Calculated properties

[r²SCAN+U and HSE06] triclinic V4O7F5 (P1, triclinic): maximum e31,f of a clamped film = 1.49 C m⁻², maximum thin-film energy harvesting figure of merit = 8.2 GPa
[r²SCAN] LiBF4 (P3121): maximum e31,f of a clamped film = 0.16 C m⁻², maximum thin-film energy harvesting figure of merit = 0.76 GPa
[r²SCAN+rVV10 and r²SCAN] orthorhombic AlScBa2S5 (Cmc21, orthorhombic): maximum e31,f of a clamped film = 0.37 C m⁻², maximum thin-film energy harvesting figure of merit = 1.3 GPa
[r²SCAN+rVV10 and r²SCAN] Ba2YAlS5 (Cmc21): maximum e31,f of a clamped film = 0.30 C m⁻², maximum thin-film energy harvesting figure of merit = 0.94 GPa